Calculated properties

When Hf$_{3}$ZrTi$_{2}$N$_{6}$ in Pm ((001) in-plane biaxial strain of +0.75%) is calculated with RPBE, the calculated VBM–CBM gap is 0.00 eV. We ran HSEsol on RuPdSi2 in P21 and found that its calculated VBM–CBM gap is 0.00 eV. When Sc$_{2}$O$_{3}$ in R3m is calculated with PBE, the calculated VBM–CBM gap is 2.98 eV. Experimentally, Sc2O3 (cubic, Ia-3) has a band gap of 6.0 eV. When WMoGeSi$_{3}$ in Amm2 (uniaxially strained by -2.25% along [001]) is calculated with PBEsol, the calculated VBM–CBM gap is 0.00 eV. We ran RPBE on CoPtAl$_{2}$ in P4/mmm ((001) in-plane biaxial strain of +1%) and found that its calculated VBM–CBM gap is 0.00 eV. When GeSi$_{7}$ in Pmm2 (+1.5% shear deformation between [100] and [010]) is calculated with LDA, the calculated VBM–CBM gap is 0.41 eV. We ran HSE06 on HfTiS$_{4}$ in Pc and found that its calculated VBM–CBM gap is 1.28 eV. When a 2D sheet of As$_{2}$Te$_{3}$ (-0.8% in-plane biaxial strain) is calculated with PBE0@PBE, the calculated VBM–CBM gap is 1.58 eV.